Computed values

HSE06 gives a (001)-oriented surface of Ta6Nb5 (C2/m) (12.4 Å film) a calculated band gap of 0.00 eV.

HSE06+D3(BJ) gives InSbTe2S (Cm) a calculated band gap of 0.26 eV.

HSE06@PBE predicts that W2SnS4Se2 (Cm) has a calculated band gap of 0.81 eV.

PBEsol gives YCuS2 (Pnma) a calculated band gap of 1.49 eV.